First-principles data

We ran DFT-PBE on the point defect V(Ge)⁰ (site 7 of 7) in monoclinic SnSi₆Ge₇ (Cm, #8) (42 atoms/cell) and found that its average outward displacement of the defect's nearest neighbors is -0.620 Å and its largest host-atom relaxation distance is 2.058 Å.
When the point defect Ti(Te)⁰ (next to 2 Ti and 1 Zr) in monoclinic ZrTi₂SnTe₈ (P2/m, #10) (24 atoms/cell) is calculated with r2SCAN+rVV10, the average DOS within approximately ±0.4 eV of the Fermi level is 0.505 states/eV per atom.
When the (11-20) surface of alpha-LiAlO₂ (8.5 Å thick film) is calculated with DFT-r2SCAN, the EA is 2.00 eV.
We ran DFT-r2SCAN on the point defect V(W)⁰ (site 1 of 2) in monoclinic NaLaW₂O₈ (C2, #5) (24-atom cell, μi = μi(pure element)) (remark: doubtful) and found that its E_form is 12.36 eV.
When a neutral Hf interstitial in ZrHfO4 (P-4m2) (24-atom cell) is calculated with DFT-PBEsol, the largest host-atom relaxation distance is 0.216 Å.
We ran DFT-PBEsol on the point defect Hᵢ⁰ in CuPt-ordered In₂PAs (R3m, #160) (28 atoms/cell) and found that its largest host-atom relaxation distance is 0.557 Å.
When a (11-20) film of CdHgTe₂ (~9 Å thick ({110} of the parent cubic lattice), outermost Te replaced by Se) is calculated with DFT-PBEsol, the calculated band gap is 0.70 eV.
We ran rev-vdW-DF2 on a sheet of Ge2SeTe (P21/m) (2 layers) (remark: doubtful: the cells may differ in a second way, such as a distortion that only some of them made, so their differences needn't come from the stated change) and found that its mh* (harmonic average over directions) is 0.097 m_e.
When a (111) film of W (≈7 Å thick, W → Au substitution at the outermost W sites) is calculated with DFT (LDA), the calculated band gap is 0.00 eV.
We ran DFT-PBEsol on orthorhombic ZrTaIr₂Si₂ (Pmn2₁, #31) and found that its average DOS within approximately ±0.4 eV of the Fermi level is 0.472 states/eV per atom.
When the (010) surface of TaVO5 (P21/m) (3.7 Å film) is calculated with DFT-HSE06, the ionisation energy is 7.92 eV.
When PtPdGe2 (P21/m) is calculated with DFT (LDA), the average DOS within approximately ±0.2 eV of the Fermi level is 0.260 states/eV per atom.
When Cu substituting for Fe in Ni3Fe (I4/mmm) (20% Cu) is calculated with DFT-PBEsol, the average DOS within approximately ±0.4 eV of the Fermi level is 1.040 states/eV per atom, the electron spin polarization in an energy window around EF is -53.56 %, the total spin magnetic moment of the cell is 19.64 μ_B and the largest local spin magnetic moment μ_spin is 2.729 μ_B.
When a (100) film of CoNiSi₄ (~8 Å thick ({110} of the parent cubic lattice), outermost Co replaced by Ir) is calculated with DFT-PBEsol, the E_vac − EF is 5.04 eV.
We ran HSE06@PBE on a sheet of rhombohedral BiNbC₂ (R3m, #160) (layer count 1) (remark: doubtful) and found that its ionisation energy is 6.06 eV.
When a sheet of Ge2Sb2Se5 (P-3m1) (1 layer) is calculated with DFT (LDA), the ionisation energy is 5.47 eV.